{"compound": "double perovskite strontium aluminum niobate", "method": "r²SCAN's harmonic phonons, and in part a learned potential's expansion of a structure that it relaxed and DFT didn't", "ΔE_g(ZPR) with r²SCAN phonons [meV]": -517, "zero-point plus thermal band-gap renormalisation at room temperature (r²SCAN phonons) [meV]": -575, "rate of band-gap change with temperature around 300 K, using r2SCAN lattice dynamics [meV/K]": -0.427}
{"compound": "antifluorite Rb2Se", "space_group": "Fm-3m", "method": "r²SCAN's harmonic phonons, and in part a learned potential's expansion of a structure that it relaxed and DFT didn't", "ΔE_g(ZPR) with r²SCAN phonons [meV]": -179, "zero-point plus thermal band-gap renormalisation at room temperature (r²SCAN phonons) [meV]": -431, "rate of band-gap change with temperature around 300 K, using r2SCAN lattice dynamics [meV/K]": -1.074}
{"compound": "wurtzite beryllium telluride", "space_group": "P63mc", "method": "r²SCAN's harmonic phonons, and in part a learned potential's expansion of a structure that it relaxed and DFT didn't", "ΔE_g(ZPR) with r²SCAN phonons [meV]": -77, "zero-point plus thermal band-gap renormalisation at room temperature (r²SCAN phonons) [meV]": -128, "rate of band-gap change with temperature around 300 K, using r2SCAN lattice dynamics [meV/K]": -0.268}
{"compound": "GaSi3C3N", "space_group": "R3m", "method": "r²SCAN's harmonic phonons, and in part a learned potential's expansion of a structure that it relaxed and DFT didn't", "ΔE_g(ZPR) with r²SCAN phonons [meV]": -226, "zero-point plus thermal band-gap renormalisation at room temperature (r²SCAN phonons) [meV]": -259, "rate of band-gap change with temperature around 300 K, using r2SCAN lattice dynamics [meV/K]": -0.227}
{"compound": "CuYBaSe3", "space_group": "Cmcm", "method": "r²SCAN's harmonic phonons, and in part a learned potential's expansion of a structure that it relaxed and DFT didn't", "ΔE_g(ZPR) with r²SCAN phonons [meV]": -78, "zero-point plus thermal band-gap renormalisation at room temperature (r²SCAN phonons) [meV]": -118, "rate of band-gap change with temperature around 300 K, using r2SCAN lattice dynamics [meV/K]": -0.207}
{"compound": "Al3AsP2", "space_group": "Cmc21", "method": "r²SCAN's harmonic phonons, and in part a learned potential's expansion of a structure that it relaxed and DFT didn't", "ΔE_g(ZPR) with r²SCAN phonons [meV]": -86, "zero-point plus thermal band-gap renormalisation at room temperature (r²SCAN phonons) [meV]": -153, "rate of band-gap change with temperature around 300 K, using r2SCAN lattice dynamics [meV/K]": -0.346}